DFT results

compound & system & method & remark & result \\
\hline
reaction Rh(EtCp)(chd)* → Rh(EtCp)* + chd* on Rh(111) precovered with 10.2 H per nm² & 1.57 nm² cell, chd: 1,3-cyclohexadiene & harmonic transition-state theory on r2SCAN+rVV10//rev-vdW-DF2 & the same calculation in rev-vdW-DF2 missed its lab check on clean surfaces' barriers; the energy of spin polarization is rev-vdW-DF2's; DFT didn't follow the whole path; the slab's lower magnetic state isn't used; may be too fast, as any rise to the separated fragments isn't counted & log10 of the forward rate constant in s⁻¹ (200 °C) -10.7; log10 of the forward rate constant in s⁻¹ (300 °C) -7.0; log10 of the forward rate constant in s⁻¹ (400 °C) -4.4; log10 of the reaction probability per collision from the gas (300 °C, if the layer doesn't block it) -10.3 \\
formation of CH3O* and H* from CH3OH* on the Ru(0001) slab with Cp preadsorbed at a surface density of 1.3 nm⁻² & 1.59 nm² cell & harmonic transition-state theory on rev-vdW-DF2 & this method missed its lab check on clean surfaces' barriers & log10 of the forward rate constant in s⁻¹ (200 °C) 8.5; log10 of the forward rate constant in s⁻¹ (300 °C) 9.3; log10 of the forward rate constant in s⁻¹ (400 °C) 9.8; log10 of the backward rate constant in s⁻¹ (300 °C, per site at unit coverages) 3.1 \\
reaction Al(C2H5)2(dmap)* → Al(C2H5)(dmap)* + C2H5* on Al-terminated θ-CuAl2(001) & dmap: 1-dimethylamino-2-propoxide & harmonic transition-state theory on optB88-vdW//rev-vdW-DF2 & the same calculation in rev-vdW-DF2 missed its lab check on barriers & log10 of the forward rate constant in s⁻¹ (200 °C) 7.4; log10 of the forward rate constant in s⁻¹ (300 °C) 8.3; log10 of the forward rate constant in s⁻¹ (400 °C) 8.9; log10 of the backward rate constant in s⁻¹ (300 °C, per site at unit coverages) 6.2 \\
adsorbed SiH3N(CH3)2 splitting into adsorbed N(CH3)2 and adsorbed SiH3 on the Si-terminated (111) facet of CoSi2, precovered with 1.8 PF3 nm⁻² & 1.12 nm² cell & harmonic transition-state theory on r2SCAN+rVV10//rev-vdW-DF2 & the same calculation in rev-vdW-DF2 missed its lab check on clean surfaces' barriers; a lower path may have been missed; may be too fast, as any rise to the separated fragments isn't counted & log10 of the forward rate constant in s⁻¹ (200 °C) 8.7; log10 of the forward rate constant in s⁻¹ (300 °C) 9.3; log10 of the forward rate constant in s⁻¹ (400 °C) 9.7 \\